First-principles data

Q: What does PET-OMat-S (machine-learned potential) give for GaTaO4 (space group Cmmm)?
A: The lowest Γ-point phonon frequency excluding acoustic modes (imaginary reported as negative) is 76.44 cm^-1, the isotropic average of the lattice thermal conductivity tensor at room temperature is 10.81 W/m·K and the lattice thermal conductivity (κxx + κyy + κzz)/3 at room temperature with one isotope per element is 10.84 W/m·K.

Task: estimate the GAM result for TaPd5 (space group Cmmm) ((010) in-plane biaxial strain of +1.6%).
Answer: DOS within ~0.2 eV of EF 0.572 states/eV per atom, strain energy Es 4.812 meV per atom and mean in-plane normal stress in the tension-positive convention 2.953 GPa

Task: estimate the DFT (PBEsol) result for ScGaAlN3 (space group Imm2).
Answer: static dielectric constant ε0 52.9

Task: estimate the HSE06 hybrid DFT result for NaRhSe2 (space group P-3m1).
Answer: electron band mass 0.30 mₑ

Q: What does r2SCAN+D4 give for Zn4AsPN6 (space group Cm)?
A: The mean electronic dielectric constant ε∞ is 5.327 and the static refractive index n(0) averaged over directions is 2.308.

Task: estimate the r2SCAN meta-GGA result for La2PdPt (space group Amm2).
Answer: DOS within ~0.2 eV of EF 0.744 states/eV per atom, Fermi-surface average of vF 5.139 10⁵ m/s, intraband plasma frequency ωp (isotropic average) 4.952 eV and (ρλ)_avg over directions 11.94 10⁻¹⁶ Ω m²

Task: estimate the HSE06+D3(BJ) result for HgGaSSe (space group R3m).
Answer: volume 22.8 Å3/atom

Q: What does RPA@r2SCAN give for PbFCl-type LaSF?
A: The formation energy from the elements is -3.38 eV atom⁻¹.